First-principles data

Within r2SCAN+U, α-SnO (space group P4/nmm) is found to have an energy of formation of -1.44 eV/atom. When SnO (P4/nmm) is measured, the formation enthalpy is -68.4 kcal/mol (single crystal, 298 K).

CuAgAsP3 (space group P2_1/c) was studied in HSE06 hybrid DFT, where its calculated band gap equals 0.85 eV.

SrAgSF (space group P4/nmm) was studied in r2SCAN meta-GGA, where its volume equals 18.8 Å³/atom.

Li2SnS3 (space group C2/m) was studied in r2SCAN+rVV10, where its bulk modulus equals 48 GPa.

Within r2SCAN meta-GGA, Li6BeO4 (space group Pmmn) is found to have an energy of formation of -2.17 eV/atom.

Within r2SCAN meta-GGA, BaBe3O4 (space group P6_322) is found to have an energy of formation of -2.94 eV/atom.

Within r2SCAN meta-GGA, PmPt2B2C (space group P4/mmm) is found to have an energy of formation of -0.67 eV/atom.

Within r2SCAN+rVV10, YBiZrO5 (space group R3m) is found to have a volume of 13.3 Å³/atom.

Ge3Se2 (space group P-3m1) was studied in r2SCAN+rVV10, where its energy of formation equals -0.08 eV/atom.

Within r2SCAN, for the best-conducting or the mean polarisation, Pd2CuZn2Al (space group Pmc21) (remark: above a zero of ε1 at 2.85 eV that is too damped to count) is found to have an energy of the lowest plasmon for the best-conducting or the mean polarisation of 13.80 eV.

NaTaNb2O5F6 (space group C2/c) was studied in r2SCANh, of the electrons alone, at long wavelengths, where its birefringence equals 0.435 and its refractive index equals 1.726.

Within r2SCAN meta-GGA, Cs2ZnAlAs2I (space group I-4m2) (temperature: 300) is found to have a lattice thermal conductivity in its best direction at 300 K by the Boltzmann equation in r2SCAN of 1.92 W/(m K), a mean lattice thermal conductivity with one isotope of each element at 300 K by the Boltzmann equation in r2SCAN of 1.51 W/(m K), a share of the heat-carrying phonons' scattering that is by four-phonon collisions in r2SCAN at 300 K of 19 %, a free path beyond which half of the heat is carried at 300 K by the Boltzmann equation in r2SCAN of 7.6 nm, a lattice thermal conductivity along a at 300 K by the Boltzmann equation in r2SCAN of 1.92 W/(m K) and a lattice thermal conductivity along b at 300 K by the Boltzmann equation in r2SCAN of 1.92 W/(m K).